| crystal | space group | case | theory | remark | surface energy γ [J m⁻²] |
|---|---|---|---|---|---|
| C2 V3(011) | Cmcm | - | r2SCAN+rVV10 | - | 3.16 |
| Al2 C1 V3(111) | P4_132 | - | r²SCAN | - | 2.54 |
| Ni7 Pt1 Si8(011) | P-1 | spin polarization neglected | r2SCAN+rVV10 | - | 2.10 |
| Y7AlCr8Te8O48 | P-1 | (1-101) surface | r2SCAN+U | may be polar | 1.24 |